Computed values

- Cd4SSe2Te [P3m1]: PET-OMat-S (machine-learned potential) (remark: without LO-TO splitting) highest zone-center phonon 252 cm⁻¹
- Ge5Si3 [R3m], uniaxially strained by +1.5% along [0001]: B3PW91 computed smallest direct gap 1.837 eV
- GdIr2KS6 [P4/mmm]: PET-OMat-S (machine-learned potential) shear modulus (Hill average) 29.47 GPa, Young's modulus (Hill average) 80.26 GPa, elastic constant C11 134.4 GPa, elastic constant C12 68.27 GPa, elastic constant C13 74.18 GPa, elastic constant C33 180.0 GPa
- 2H-S2W [P6_3/mmc], under biaxial strain of -1.5% in the (0001) plane: r2SCAN+rVV10 lowest optical phonon at the zone centre (negative if imaginary) 25.32 cm⁻¹
- BaAl2HfO6 [P4/mmm]: LAK hole mass (harmonic mean over directions) 2.100 m_e
- PbAl2ZrO6 [P4/mmm]: GGA-PBE computed band gap 1.9 eV
- MgInAlO4 [R3m], +2.4% uniaxial strain along [0001], other dimensions held: GGA-PBEsol mean distance to the nearest neighbour 1.966 Å, shortest distance from O to its first shell of neighbours 1.889 Å, longest distance from O to its first shell of neighbours 2.196 Å
- purple plague (Al2Au), uniaxially strained by +0.75% along [001]: PET-OMat-S (machine-learned potential) (remark: without LO-TO splitting) highest zone-center phonon 235 cm⁻¹
- Ti4Co5Pt [P4/mmm], +3% biaxial strain in the (001) plane: GGA-PBE lattice constant a 3.117 Å, lattice constant c 13.92 Å, density 8.360 g/cm³, mean distance to the nearest neighbour 2.535 Å, shortest distance from Pt to its first shell of neighbours 2.638 Å, longest distance from Pt to its first shell of neighbours 3.117 Å
- TiV4Si3 [I4/mcm], -1.5% biaxial strain in the (001) plane: GGA-PBE (remark: doubtful: the average over energy may be far from the value at the Fermi level itself, and can even change the other way) density of states within about 0.4 eV of the Fermi level 0.861 states/eV per atom
- F3ISn2 [Cmcm]: LDA computed band gap 2.2 eV
- KNiO7V2 [P2/c]: PBE+U lattice constant a 8.226 Å, lattice constant b 4.933 Å, lattice constant c 6.935 Å, β of the conventional cell 101.0 °
- MoO12W3 [P4]: GGA-PBE (remark: doubtful) hole mass (harmonic mean over directions) 5.990 m_e
- aurivilliusite (Hg2IO), uniaxially strained by +1.6% along [100]: LDA energy relative to the unstrained cell 1.176 meV/atom, uniaxial stress, positive in tension 0.999 GPa
- Ba3O9Ti2Zr [P4mm], uniaxially strained by +2% along [100]: MACE-MPA-0 (machine-learned potential) volume 14 Å³ per atom
- AuNaTe4 [P2/c]: GGA-PBE hole mass (harmonic mean over directions) 0.579 m_e